Simulation summary

Measurements on Sb2O4 (cervantite, Pna21) find a formation enthalpy of -907.5 kJ/mol (298.15 K). Within r2SCAN+D4, β-SbO2 is found to have a formation energy per atom of -1.55 eV atom⁻¹.
Within r²SCAN, olivine-type Mg2GeSe4 is found to have a formation energy per atom of -0.99 eV atom⁻¹.
Within r2SCAN+rVV10, TlLaCd2Se4 (space group #164) is found to have a formation energy per atom of -1.14 eV atom⁻¹.
trigonal K3Na(SeO4)2 was studied in r2SCAN+rVV10, where its formation energy per atom equals -1.59 eV atom⁻¹.
Within r²SCAN, ThPd (space group Pnma) is found to have a formation energy per atom of -0.77 eV atom⁻¹.
YbPtGa2 (space group Cmcm) was studied in r²SCAN, where its formation energy per atom equals -0.92 eV atom⁻¹.
Within r²SCAN, La2CuSi3 (space group P-6m2) is found to have a formation energy per atom of -0.71 eV atom⁻¹.
Fe3IrN (space group #221) was studied in PBE, where its formation energy per atom equals -0.02 eV atom⁻¹.
KCuIn2S4 (space group I-4m2) was studied in r²SCAN, where its formation energy per atom equals -0.89 eV atom⁻¹.
Within PBEsol, Li17Nb3Rh2Te8 (space group #129) is found to have a formation energy per atom of -0.85 eV atom⁻¹.
Nb5Pd4P4 (space group I4/m) was studied in r2SCAN+rVV10, where its formation energy per atom equals -0.84 eV atom⁻¹.
Within r2SCAN+rVV10, Ca2GaSiI (space group R3m) is found to have a formation energy per atom of -0.96 eV atom⁻¹.